DFT results

| crystal | case | method | remark | E_slab+ads − E_slab − E_ads,free [eV] |
|---|---|---|---|---|
| HBr on clean sphalerite-structure ZnS(110) | coverage 0.82 per nm², intact | rev-vdW-DF2//r2SCAN+rVV10 | the same calculation in r2SCAN+rVV10 missed its lab check; at best metastable, as a reacted form is lower in r2SCAN+rVV10 | -0.35 |